formula & case & functional & remark & result \\
\hline
a-In₂O₃ & In atom (bonded to 6 O; 3.76 Å from the defect) at an O vacancy holding one H (charge +1; as H on metal; the missing O was bonded to 4 In; nearest metals In at 1.9 Å, In at 2.2 Å, In at 2.3 Å, In at 2.5 Å and In at 3.7 Å) & LAK on r2SCAN geometries & such values missed their lab check, which had only other elements; a learned potential made the glass & quadrupole coupling C_Q of ¹¹⁵In 148 MHz \\
non-crystalline In-Zn oxide of metal composition In:Zn = 1:1 & In atom (bonded to 4 O at 2.07 to 2.11 Å), melt-quench model no. 2, without defects & r2SCAN with semicore states & such values missed their lab check, which had only other elements; a learned potential made the glass & quadrupole coupling C_Q of ¹¹⁵In 265 MHz \\
amorphous 10:1:1 indium-gallium-zinc oxide & In atom (bonded to 6 O at 2.13 to 2.30 Å), melt-quench model no. 3, without defects & r2SCAN meta-GGA & such values missed their lab check, which had only other elements; a learned potential made the glass & quadrupole coupling C_Q of ¹¹⁵In 163 MHz; field-gradient asymmetry η 0.54 \\
amorphous 3:1:1 indium-gallium-zinc oxide & In atom (bonded to 6 O at 2.06 to 2.57 Å), melt-quench model no. 4, without defects & r2SCAN with semicore states & such values missed their lab check, which had only other elements; a learned potential made the glass & quadrupole coupling C_Q of ¹¹⁵In 309 MHz \\